Simulation summary

Crystal & Case & Theory & Remark & Molar reaction enthalpy Δ_rH at T = 298 K [kJ/mol] \\
\hline
gas-phase protolysis MoCp2Cl2 + N2H4 → Mo(NH2NH)CpCl2 + CpH & - & r²SCAN-D4//ωB97X-D3(BJ) & the same calculation in ωB97M-V missed its lab check on transition metals' reaction enthalpies & 2.1 \\
gas-phase reaction of Rh(hfac)(CO) with Si2H6 to give Rh(SiH3)2(hfac)(CO) & hfac: hexafluoroacetylacetonate & PW6B95-D3(BJ)//ωB97X-D3(BJ) & the same calculation in ωB97M-V missed its lab check on transition metals' reaction enthalpies; the bond is only partly broken in the product & -199.3 \\